compound & space group & system & method & remark & defect formation energy [eV] \\
\hline
Cu3BiO4 & Pm-3n & neutral H interstitial, 32-atom cell, from the pure elements & GAM & doubtful: it includes the strain energy of another functional's geometry & 0.5 \\
monoclinic GeBi₄S₇ & Cm & neutral Ge-on-S antisite (Ge_S) (site 5 of 7), 36-atom supercell, referenced to the pure elements & HSE & doubtful: it includes the strain energy of another functional's geometry & 2.5 \\
tetragonal Fe₂CoPt & I4̄m2 & neutral Fe-on-Pt antisite (Fe_Pt), 36-atom supercell, referenced to the pure elements & r²SCAN & - & 0.7 \\
orthorhombic Ca₂RhPdSn₄ & Amm2 & neutral Rh-on-Sn antisite (Rh_Sn) (next to 5 Ca, 2 Pd, 1 Rh and 4 Sn), 32-atom supercell, referenced to the pure elements & r2SCAN+SOC & doubtful: it includes the strain energy of another functional's geometry & 0.7 \\
tetragonal SrAuF₄ & I4/mcm & neutral missing Sr atom (v_Sr), 24-atom supercell, referenced to the pure elements & r2SCAN+SOC & doubtful: it includes the strain energy of another functional's geometry & 8.5 \\
Ti6IrPd & Pm-3 & neutral Pd vacancy, 32-atom cell, from the pure elements & PET-OMat-S (machine-learned potential) & - & 3.8 \\
monoclinic Co₂Mn₃O₈ & C2/m & neutral missing Mn atom (v_Mn) (site 1 of 2), 26-atom supercell, referenced to the pure elements & r2SCAN+rVV10 & doubtful: it includes the strain energy of another functional's geometry & 5.9 \\
rhombohedral Y₂PTe & R3̄m & neutral Y self-interstitial (Yᵢ), 28-atom supercell, referenced to the pure elements & r2SCAN+SOC & doubtful: it includes the strain energy of another functional's geometry & 5.0 \\
monoclinic Ga₃Al₃P₄As₂ & Cm & neutral missing Al atom (v_Al) (next to 3 As and 1 P), 36-atom supercell, referenced to the pure elements & PET-OMat-S (machine-learned potential) & - & 3.9 \\
hexagonal Zr₃CN₂ & P6̄m2 & neutral missing C atom (v_C), 36-atom supercell, referenced to the pure elements & GGA-PBEsol & - & 0.8 \\
monoclinic TaPt₂SSe₅ & Cm & neutral missing Ta atom (v_Ta), 36-atom supercell, referenced to the pure elements & BEEF-vdW & doubtful: it includes the strain energy of another functional's geometry & 1.9 \\
perovskite ScVO₃ & - & neutral missing O atom (Va_O) (site 2 of 2), 40-atom supercell, referenced to the pure elements & HSE & doubtful: it includes the strain energy of another functional's geometry & 5.8 \\
monoclinic Cs₂Cd₂SPo₂ & C2/m & neutral missing Cd atom (v_Cd), 28-atom supercell, referenced to the pure elements & GGA-PBEsol & - & 2.4 \\
tetragonal In₂GaPSb₂ & I4̄m2 & neutral missing Ga atom (v_Ga), 30-atom supercell, referenced to the pure elements & r²SCAN & - & 2.6 \\
WMo2VSe8 & Pmm2 & neutral W interstitial, 24-atom cell, from the pure elements & MS-PBEl & doubtful: it includes the strain energy of another functional's geometry & 4.4 \\
ZrTiSe₂Te₂ & - & neutral missing Se atom (v_Se) in a sheet, 36-atom supercell, referenced to the pure elements & GGA-PBEsol & - & 2.3 \\
orthorhombic MgZn₂O₃ & Pmn2₁ & neutral Mg-on-Zn antisite (Mg_Zn) (site 2 of 2), 48-atom supercell, referenced to the pure elements & HSE & doubtful: it includes the strain energy of another functional's geometry & -2.3 \\
Y5Bi4Te & I4/m & neutral Te-on-Y antisite (next to 4 Bi and 2 Te), 30-atom cell, from the pure elements & GGA-PBEsol & doubtful & 3.9 \\
NaBa4B3N6 & Im-3m & neutral Na-on-Ba antisite, 28-atom cell, from the pure elements & PBEsol+D3(BJ) & doubtful: it includes the strain energy of another functional's geometry & 3.4 \\
MnZnSnSe4 & Imma & neutral Zn vacancy, 28-atom cell, from the pure elements & r²SCAN & - & 1.5 \\
orthorhombic Na₂CuAs & Cmcm & neutral missing Cu atom (v_Cu), 32-atom supercell, referenced to the pure elements & HSE & doubtful: it includes the strain energy of another functional's geometry & 1.3 \\
silicon phosphide (SiP) & - & neutral missing P atom (v_P) in a sheet, P-rich limit, 64-atom supercell & r²SCAN & doubtful & 3.2 \\
tetragonal Ga₆AlAs₅Sb₂ & I4̄m2 & neutral As-on-Sb antisite (As_Sb), 28-atom supercell, referenced to the pure elements & BEEF-vdW & doubtful: it includes the strain energy of another functional's geometry & -0.8 \\
orthorhombic magnesia (MgO) & Ibam & neutral H interstitial defect (Hᵢ), Mg-rich limit, 48-atom supercell & LAK & doubtful: it includes the strain energy of another functional's geometry & 2.7 \\